First-principles data

AgPS3 (C2/m); BSE on r2SCAN; phosphorus K-edge XANES linear dichroic signal 0.98 Mb; BSE core-exciton binding energy of the first P K-edge peak 0.9 eV
NaSr2AlP3 (C2/m); BSE on r2SCAN; phosphorus K-edge XANES linear dichroic signal 0.14 Mb; BSE core-exciton binding energy of the first P K-edge peak -3.7 eV
CaH4O8P2 (P-1); BSE on r2SCAN; phosphorus K-edge XANES linear dichroic signal 1.30 Mb; BSE core-exciton binding energy of the first P K-edge peak 1.7 eV
Be2PN3 (Cmc21); BSE on r2SCAN; phosphorus K-edge XANES linear dichroic signal 0.86 Mb; BSE core-exciton binding energy of the first P K-edge peak 1.6 eV